Computed values

Calculations on an O atom (bonded to 3 Ga; to 4 Ga without the defect; 2.32 Å from the defect) at an O vacancy (charge 0; the missing O was bonded to 3 Ga; nearest metals Ga at 1.7 Å, Ga at 1.7 Å, Ga at 2.1 Å, Ga at 3.1 Å and Ga at 3.2 Å) in amorphous Ga2O3 with LAK on r2SCAN geometries (remark: such values missed their lab check; a learned potential made the glass) yield a quadrupole coupling C_Q of ¹⁷O of 4.11 MHz. Calculations on a tungsten-on-aluminum substitution (WAl) in α-alumina (net spin 2 μB at charge +1 and 3 μB at charge 0) with HISS (remark: a lower state was found) yield a mass-weighted displacement ΔQ between the charge states (+1/0) of 1.01 amu^½ Å and a largest displacement of an atom between the charge states (+1/0) of 0.09 Å. Calculations on gaseous Si(OEt)2 (name: diethoxosilicon) with G0W0@ωB97X-D3(BJ)//ωB97X-D3(BJ) yield a binding energy of occupied level 7 (counted from the highest, with levels of like energy grouped) of 14.1 eV, a binding energy of occupied level 8 (counted from the highest, with levels of like energy grouped) of 14.5 eV, a binding energy of occupied level 9 (counted from the highest, with levels of like energy grouped) of 14.9 eV, a binding energy of occupied level 10 (counted from the highest, with levels of like energy grouped) of 16.0 eV, a binding energy of occupied level 11 (counted from the highest, with levels of like energy grouped) of 16.3 eV and a binding energy of occupied level 12 (counted from the highest, with levels of like energy grouped) of 16.7 eV. With rev-vdW-DF2, we obtain for the band of the O-H stretch of OH bonded to Hf and La (one mode per cell) at the reacting site after the step O-H* + O-HfCl3* → (O)2HfCl2* + HCl (earlier: HfCl4 binds at O-H and loses Cl as HCl) on hydroxylated h-La2O3(0001) (10.0 OH nm⁻²) (1.2 nm² cell) (remark: such values missed their lab check in r2SCAN+rVV10; one of several forms of this termination; the product may have lower forms) a harmonic wavenumber of 3677 cm-1. Calculations on a freestanding 1.12 nm (110) film of W (tungsten) [Im-3m, no. 229] (5 atomic layers, with 7 N atoms/nm² adsorbed in an ordered layer on the top face, 300 K, current along [001]) with RPBE on rescaled r2SCAN geometries (remark: not checked against measurements) yield a ballistic conductance per width (Fermi level shifted by -0.2 eV) of 12.0 G₀/nm, a ballistic conductance per width (Fermi level shifted by -0.1 eV) of 12.3 G₀/nm, a ballistic conductance per width (Fermi level shifted by +0.1 eV) of 10.6 G₀/nm and a ballistic conductance per width (Fermi level shifted by +0.2 eV) of 10.8 G₀/nm. Calculations on chlorine at a substitutional site (ClSi) in c-silicon (charge 0, spin 1/2, about C1 symmetry, nucleus: Si with 4 Si at 2.35 to 2.36 Å, 3.65 Å from the atom with the most spin) with PBEsol on HSE06 geometries (remark: may be spin-contaminated; the isotropic part lacks core polarization) yield an isotropic ²⁹Si hyperfine coupling a of -18.6 MHz and an axial ²⁹Si hyperfine coupling b (A∥ = a + 2b) of -1.62 MHz. With rev-vdW-DF2, we obtain for the dissociation of adsorbed CH3OH into adsorbed CH3O and H on Cl-precovered Ir(111) (7.8 Cl atoms per nm²) (1.03 nm² cell) (remark: the layer rearranges into a higher form than its reference, and a lower one may exist; the search may have missed a lower arrangement of the layer) a O-H distance in the transition state (breaking bond) of 1.73 Å, a magnitude of the transition state's imaginary frequency (rigid slab) of 69 cm-1, a net Bader charge on the adsorbate in the transition state of -0.19 e and a zero-point correction to the forward barrier of -0.16 eV. With HISS, we obtain for a complex of one sulfur vacancy and 2 fluorine atoms near the interface of amorphous HfO2 on single-layer MoS2 (1.5 Å into the monolayer MoS2 from interface 1) (remark: one site in one model; includes a wider rearrangement of the stack; not checked against measurements) a binding energy (positive if bound) relative to 2 free F atoms (charge +1 before and after) of 7.32 eV.